DFT results

DFT (r2SCAN) gives monoclinic Bi2InS4I (space group C2/m, monoclinic) (biaxial ε∥ = +3%, (001) plane) (remark: doubtful) a harmonic mean of the directional hole effective masses of 0.959 m_e.
DFT (r2SCAN) predicts that orthorhombic La4NiO8 (space group Cmmm, orthorhombic) has a formation enthalpy of -3.11 eV per atom.
DFT (PBEsol) predicts that hexagonal silicon dioxide (space group P6322, hexagonal) has a CBM effective mass of 0.57 m_e. In experiments on SiO2 (amorphous), the electron mass is 0.5 m_e (film, tunnelling effective mass, thermally grown thin oxide, Fowler-Nordheim tunnelling).
DFT (r2SCAN) gives rhombohedral KRuBi2O6 (space group R3, rhombohedral) (biaxial ε∥ = -2.4%, (0001) plane) a magnetic moment of 0.27 Bohr magnetons per atom.